compound; space group; theory; shear modulus (Hill average) [GPa]; Young's modulus (Hill average) [GPa]; Poisson's ratio (Hill average); longitudinal speed of sound in a polycrystal [km/s]; transverse speed of sound in a polycrystal [km/s]; elastic Debye temperature [K]
Ru3Te5Se; Cm, monoclinic; PET-OMat-S (machine-learned potential); 45.38; 116.7; 0.286; 4.339; 2.374; 275.6